First-principles data

Crystal; Symmetry; System; Functional; Remark; Electron band mass [m₀]
monoclinic ordered Sc0.125Ga0.5Al0.375N; Pm; -2% uniaxial strain along [100]; r²SCAN; -; 0.26
tetragonal GeSc2Se2Te2; I-4m2; -; TASK; -; 0.52
Ba2ZrPbO6; P4/mmm; +3% uniaxial strain along [001]; LDA (VWN); doubtful: the gap is so narrow that the bands may be inverted; 0.18
Mo2SSe3; -; sheet, -0.75% biaxial strain in its plane; rSCAN; -; 0.54
trigonal AgCuCl2; P3m1; -; PBEsol; -; 0.18
monoclinic Ta3VO10; Pm; at 3 GPa; WC; doubtful; 1.58
CsCl-type CsBr; Pm-3m; -; SCAN; -; 0.32
hexagonal GaS; P63mc; -; r2SCAN+D3(BJ)-ATM; -; 0.52
cubic K2PtBr6; -; +1.2% shear strain between [110] and [001]; PBE; doubtful: the differences between the cells may be largely numerical noise or rounding; 0.51
monoclinic GaAlO3; Cm; -3% biaxial strain in the (001) plane, other dimensions held; mBJ; -; 0.40
TlSbTi2O6; Amm2; -; PBEsol; doubtful; 1.43
monoclinic B3Al2Sb5; C2; -; TPSS; -; 0.30
orthorhombic NaLaTi2O6; Amm2; -; AM05; -; 0.86
BiTeF; P63mc; -; LDA; -; 0.26
hexagonal YAlN2; P-6m2; -; r²SCAN; -; 0.18
monoclinic ZrMoO5; Pm; -; LDA; doubtful; 0.75
rhombohedral Mg2LaTaO6; R-3; -; MS2; doubtful; 1.45
orthorhombic ordered In0.5Al0.5N; Pna21; -1% uniaxial strain along [010]; r²SCAN; -; 0.22
Ga2BP3; Cc; -; SCAN; -; 0.29
orthorhombic ordered In0.2Al0.8As0.8Sb0.2; Imm2; +2.4% uniaxial strain along [100]; LDA; -; 0.12
trigonal MoSeTe; P-3m1; +2.4% biaxial strain in the (0001) plane, other dimensions held; rev-vdW-DF2; doubtful; 0.83
tetragonal CdZnTiSe4; I-4; -; PBEsol; doubtful; 0.81
orthorhombic InB6N7; Fmm2; -; GFN1-xTB (tight binding); -; 0.80
orthorhombic Ti2N2O; Cmc21; +1% uniaxial strain along [100]; PBE; doubtful: the k-points may have missed a band edge, or a crossing of bands; 0.98
cubic CsO4Cl; -; +1% uniaxial strain along [110], other dimensions held; LDA; -; 0.57
cubic Tl3VSe4; I-43m; -; r2SCAN+rVV10; -; 1.38
monoclinic ordered Sn0.5Ge0.25Si0.25O2; P2/m; -; PBE; -; 0.21
K4MnPtF12; R-3m; -; r²SCAN; -; 4.44
rhombohedral ordered AlP0.25As0.75; R3m; -; LDA; -; 0.31
MgHgZn2Te4; P-4m2; -2.25% uniaxial strain along [100]; r²SCAN; -; 0.11
PX-phase PbTiO3; -; +2% uniaxial strain along [001], other dimensions held; PBE; -; 1.07
ZrSn2SiO8; Cmm2; -; PBEsol; -; 0.34